Simulation summary

Q: What does HSE06 give for Sc incorporated on the Hf sublattice in hafnium zirconate [Pc, no. 7] (polar orthorhombic phase, Hf and Zr in alternate (001) planes, charge +1, spin 1, about C1 symmetry, nucleus: Sc with 7 O at 2.08 to 2.25 Å, part of the defect, 2.15 Å from the atom with the most spin) (remark: transition-metal guests' couplings missed their lab check; a lower, rearranged state exists)?
A: The principal ⁴⁵Sc hyperfine value (smallest in size) is -11.3 MHz, the principal ⁴⁵Sc hyperfine value (middle in size) is -12.3 MHz, the principal ⁴⁵Sc hyperfine value (largest in size) is -12.9 MHz and the core-polarization part of the isotropic ⁴⁵Sc hyperfine coupling is 1.31 MHz.